Calculated properties

Zn on InGaAs2(001) / r²SCAN with HSE06 band edges (remark: this method failed a lab check: a barrier's change between two contacts on one III–V crystal; this method failed a lab check: a barrier's change between two nitrides or other such compounds on Si or Ge) / electron barrier: 0.00785 eV / hole barrier: 0.511 eV
TiHfBa2O6 (space group Fm-3m) / r²SCAN / magnetic moment: 0.00 μB/atom
cubic SrO(100) on a tetragonal SrO2(001) substrate / r²SCAN+rVV10 with HSE06 band edges / valence offset (film less substrate): 0.460 eV / conduction offset (film less substrate): 0.530 eV
Fm-3m LiF(100) on Immm RbO(011), fit 2 / r²SCAN+rVV10 / work of separation: 0.185 J/m² / shortest distance across: 3.07 Å / interface dipole: 0.121 eV
cubic SrO(100) on a monoclinic In2Ge2O7(010) substrate / r²SCAN+rVV10 with HSE06 band edges / valence offset (film less substrate): 1.91 eV / conduction offset (film less substrate): 2.81 eV
η-Ti3N2 (space group R-3m) / rev-vdW-DF2 / magnetic moment: 0.00 μB/atom
In0.5625Ga0.4375As/In0.125Al0.875As0.625Sb0.375 heterojunction grown on In0.625Ga0.375As(001) / HSE06 with spin–orbit coupling / electron barrier from the first layer into the second: 0.958 eV / hole barrier from the first layer into the second: 0.0565 eV / calculated first layer's gap: 0.549 eV / calculated second layer's gap: 1.56 eV
Fm-3m NaCl(100) on P63mc InN(10-10) / r²SCAN+rVV10 / work of separation: 0.528 J/m² / shortest distance across: 2.43 Å / interface dipole: -0.887 eV
Ti4GaC3 (space group P63/mmc) / r²SCAN / shear modulus: 149 GPa / Young's modulus: 353 GPa
Mo7VSc4B8C4 (space group Amm2) / r²SCAN / density: 6.56 g/cm³ / energy above competing phases: -5 meV/atom / cohesive energy: 6.49 eV/atom / states at Fermi level: 0.36 per eV per atom
orthorhombic SrSi6N8(100) on a rhombohedral Ga2O3(10-11) substrate / r²SCAN+rVV10 with HSE06 band edges / valence offset (film less substrate): 2.29 eV / conduction offset (film less substrate): 2.10 eV
Cu alloyed with B (T = 550 K) / r²SCAN / free energy of segregation to grain boundaries: -1.47 eV / segregation energy at the deepest site: -1.69 eV / volume added per dissolved atom: 10.3 Å³